thermal ALD of Cu on Cu(111) from Cu(P(CH3)3)Cp, then O2, then NH3, doses: 10 Pa for 2 s then 100 Pa for 10 s then 100 Pa for 10 s, with 5 s purges; a mean-field microkinetic model on r2SCAN+rVV10//rev-vdW-DF2 (worse than guessing on published processes) (remark: this model missed its lab check; the precursor already loosens a ligand as it lands; the model has no sink for the precursor's carbon, so any that stays limits growth; saturation is unsure, as dense layers rebuild the surface; no growth of Cu, with solid C favoured; that may be false, as this functional puts deposition too far uphill); net Cu gain per ALD cycle at a substrate temperature of 100 °C: 0.00 atoms/nm²